Simulation summary

K$_2$Pb$_2$Ge$_2$O$_7$ (No. 147) by r2SCAN → bulk modulus 44 GPa
scandium monogermanide (No. 63) by r2SCAN → energy of formation -0.90 eV per atom
Mn$_3$Pd$_9$Ga$_3$Al (No. 123) by r2SCAN → energy of formation -0.61 eV per atom
Sc$_3$PN (No. 62), (1 0 1)-oriented surface by r2SCAN → surface energy 1.39 J/m²
Na$_2$VO$_3$ (No. 62) by r2SCAN → energy of formation -2.33 eV per atom
Rh7Ge (Fm-3m) by r2SCAN → density 11.96 g/cm³, energy above competing phases 36 meV/atom, cohesive energy 5.38 eV/atom, states at Fermi level 0.87 per eV per atom
Sc$_3$TiN$_4$ (No. 65), (2 0 1)-oriented surface, sites: 1 by RPA, on RPBE's structures → adsorption energy of H in the RPA 0.44 eV, adsorption energy of N in the RPA 1.35 eV, adsorption energy of H less that of N in the RPA -0.91 eV
Y15FeO16(O2)8 (Cm) by HSE06 → theoretical band gap 3.81 eV
ErPdPb (No. 189) by r2SCAN → shear modulus 41 GPa, Young's modulus 108 GPa
Ti3Ga4 (P2/m) by r2SCAN → energy of formation -0.50 eV per atom
AgTiF$_6$ (No. 2) by r2SCAN → energy of formation -2.77 eV per atom
Ca$_4$Se$_3$ (No. 221) by optB86b-vdW → energy of formation -1.74 eV per atom
Ag$_2$HgSiTe$_3$Se (No. 8) by G0W0 from r²SCAN (with r²SCAN's spin-orbit coupling added) → theoretical least direct gap by G0W0 with spin-orbit coupling 0.91 eV, theoretical excess of the least direct gap over the band gap by G0W0 with spin-orbit coupling 0.00 eV
Sr$_2$Zn$_3$O$_5$ (No. 71) by HSE06 → theoretical least direct gap 2.61 eV, theoretical band gap with spin-orbit coupling 2.01 eV
Ga$_{15}$CrSi$_{16}$O$_{48}$ (No. 8) by PBE0 → theoretical band gap 3.66 eV
V$_{10}$BeSi$_2$C$_3$ (No. 65), spin-unpolarized by r2SCAN → energy of formation -0.55 eV per atom
Hf$_6$NiBi$_2$ (No. 189) by r2SCAN → energy of formation -0.31 eV per atom
Ba$_3$SrTa$_2$O$_9$ (No. 194) by HSE06 → theoretical band gap 5.55 eV
Ti$_{11}$Co$_4$Ga$_9$ (No. 65) by r2SCAN → density 6.54 g/cm³, energy above competing phases 14 meV/atom, cohesive energy 4.50 eV/atom, states at Fermi level 0.45 per eV per atom
Pr$_2$Ni$_5$B$_4$ (No. 12) by r2SCAN → energy of formation -0.47 eV per atom
SbSe (No. 164) by r²SCAN+D4 → volume 28.3 Å³ per atom
SbO(AsO$_4$) (No. 19), (1 0 2)-oriented surface by r2SCAN → surface energy 1.08 J/m²
Pt$_2$Ge$_5$ (No. 15), (3 0 $\bar{1}$)-oriented surface by LDA → work function 4.69 eV
Cd3SiO5 (P4/nmm) by r2SCAN → density 6.35 g/cm³, energy above competing phases 1 meV/atom, cohesive energy 4.34 eV/atom
m-Ni$_4$B$_3$ by r2SCAN → density 7.60 g/cm³, energy above competing phases -16 meV/atom, cohesive energy 5.59 eV/atom, states at Fermi level 0.39 per eV per atom [measured: density = 7.43 g/cm³ (monoclinic, theoretical density from lattice)]
Cu$_2$HgGeTe$_3$Se (No. 8), (0 2 1)-oriented surface by r²SCAN+rVV10 → surface energy 0.49 J/m²
cubic zirconium(III) nitride, (1 0 0)-oriented surface by RPBE (remark: on (100), next to Zr) → barrier to splitting gaseous H2 in RPBE 0.796 eV, transition-state energy for splitting H2 in RPBE 0.80 eV, energy of H2's fragments side by side in RPBE 0.35 eV
BaMnRuP2 (P4/nmm) by r2SCAN → largest atomic moment 3.69 μB, magnetisation 0.00 T, size of the spin polarisation at Fermi level 0.00 %, lead of parallel spins over the best other order -483 meV per magnetic atom
ytterbium sesquioxide (No. 206) by r2SCAN → density 9.29 g/cm³, energy above competing phases -167 meV/atom, cohesive energy 5.98 eV/atom [measured: density = 9.25 g/cm³ (cubic, theoretical density)]
Cs$_2$Pd$_3$S$_4$ (No. 69) by HSE06 → theoretical band gap 2.39 eV
LiLa$_{16}$Cu$_{15}$Sb$_{32}$ (No. 121) by r²SCAN+rVV10 → shear modulus 32 GPa, Young's modulus 83 GPa
zirconium pentatelluride (No. 63), spin-unpolarized by r²SCAN+D4 → volume 34.4 Å³ per atom